First-principles data

With harmonic transition-state theory on r²SCAN+rVV10//rev-vdW-DF2, we obtain for the reaction Rh(C2H4)2(acac)* → Rh(C2H4)(acac)* + C2H4* on Rh(111) precovered with 10.2 O per nm² (1.57 nm² cell, acac: acetylacetonate) (remark: the same calculation in rev-vdW-DF2 missed its lab check on clean surfaces' barriers; the energy of spin polarization is rev-vdW-DF2's; any barrier to entering the layer is left out; the slab's lower magnetic state isn't used; may be too fast, as any rise to the separated fragments isn't counted) a common logarithm of the reaction probability per surface collision from the gas phase at 300 °C, layer blocking not included of 0.0.
With harmonic transition-state theory on rev-vdW-DF2, we obtain for the surface reaction CH₃CH₂I_ads → CH₂CH₂I_ads + H_ads on Ir(111) with 11.6 × 10¹⁴ cm⁻² of preadsorbed F (in-plane cell area 1.03 nm²) (remark: this method missed its lab check on clean surfaces' barriers; any barrier to entering the layer is left out) a common logarithm of the reaction probability per surface collision from the gas phase at 300 °C, layer blocking not included of 0.0.
With harmonic transition-state theory on RPBE//rev-vdW-DF2, we obtain for the surface reaction MoO₂I₂_ads → MoOI₂_ads + O_ads on Mo(321) with 16.2 × 10¹⁴ cm⁻² of preadsorbed B (in-plane cell area 1.11 nm²) (remark: the saddle has no imaginary mode on a rigid slab; the surface itself rearranges; the search may have missed a lower arrangement of the layer; may be too fast, as any rise to the separated fragments isn't counted) a log10 of the reaction probability per gas-surface collision at 300 °C of -0.4.
With harmonic transition-state theory on RPBE//rev-vdW-DF2, we obtain for the reaction NiCp(NO)* → Ni(NO)* + (Cp)* on Al/Ni-terminated NiAl(110) precovered with 10.7 H per nm² (in-plane cell area 0.94 nm²) (remark: the barrier may be too high, as the path starts above the reactants' lowest state; the saddle has no imaginary mode on a rigid slab; the layer rearranges into a higher form than its reference, and a lower one may exist; may be too fast, as any rise to the separated fragments isn't counted) a common logarithm of the reaction probability per surface collision from the gas phase at 300 °C, layer blocking not included of -33.1.